Compound, Symmetry, Case, Functional, Result
tetragonal Ba1 Cl4 Sr1, "P4/mmm, No. 123", (1+1) SL, PBEsol, arithmetic mean of the Voigt and Reuss shear moduli 13.73 GPa; polycrystalline Young's modulus (Hill) 36.52 GPa; Poisson's ratio (Hill) 0.330; longitudinal acoustic velocity (polycrystalline average) 3.965 km s⁻¹; polycrystalline shear wave velocity 1.997 km s⁻¹; Debye temperature (elastic) 215.8 K
orthorhombic As1 Cu1 S1, "Pmn2_1, No. 31", -, SevenNet-l3i5 (machine-learned potential), arithmetic mean of the Voigt and Reuss shear moduli 21.00 GPa; polycrystalline Young's modulus (Hill) 58.06 GPa; Poisson's ratio (Hill) 0.383; longitudinal acoustic velocity (polycrystalline average) 4.541 km s⁻¹; polycrystalline shear wave velocity 1.979 km s⁻¹; Debye temperature (elastic) 255.8 K
zincblende SiGe, -, -, LDA, arithmetic mean of the Voigt and Reuss shear moduli 58.00 GPa; polycrystalline Young's modulus (Hill) 141.6 GPa; stiffness matrix element C11 141.8 GPa; stiffness matrix element C12 55.61 GPa; stiffness matrix element C44 70.76 GPa
tetragonal Hf1 Ni1 Pd2, "I4/mmm, No. 139", -, PET-OMat-S (machine-learned potential), arithmetic mean of the Voigt and Reuss shear moduli 70.81 GPa; polycrystalline Young's modulus (Hill) 186.9 GPa; stiffness matrix element C11 227.4 GPa; stiffness matrix element C12 147.9 GPa; stiffness matrix element C13 139.7 GPa; stiffness matrix element C33 249.8 GPa
tetragonal Al1 Mn1 Si1, "I4/mmm, No. 139", -, PET-OMat-S (machine-learned potential), arithmetic mean of the Voigt and Reuss shear moduli 39.30 GPa; polycrystalline Young's modulus (Hill) 106.9 GPa; stiffness matrix element C11 214.3 GPa; stiffness matrix element C12 108.0 GPa; stiffness matrix element C13 69.10 GPa; stiffness matrix element C33 222.0 GPa
rhombohedral Co1 Ga1, "R-3m, No. 166", -, PET-OMAD-S (machine-learned potential), arithmetic mean of the Voigt and Reuss shear moduli 61.05 GPa; polycrystalline Young's modulus (Hill) 164.7 GPa; stiffness matrix element C11 214.0 GPa; stiffness matrix element C12 165.2 GPa; stiffness matrix element C44 110.9 GPa; highest zone-center phonon frequency of the computed cell 256.6 cm-1
tetragonal Mg2 Si1 Te4, "I-42m, No. 121", -, GAM, arithmetic mean of the Voigt and Reuss shear moduli 10.96 GPa; polycrystalline Young's modulus (Hill) 28.28 GPa; stiffness matrix element C11 34.10 GPa; stiffness matrix element C12 13.05 GPa; stiffness matrix element C13 19.22 GPa
monoclinic Ag1 Br5 Ca2, "C2/c, No. 15", -, PBEsol, arithmetic mean of the Voigt and Reuss shear moduli 8.64 GPa; polycrystalline Young's modulus (Hill) 23.95 GPa; Poisson's ratio (Hill) 0.385; longitudinal acoustic velocity (polycrystalline average) 3.178 km s⁻¹; polycrystalline shear wave velocity 1.373 km s⁻¹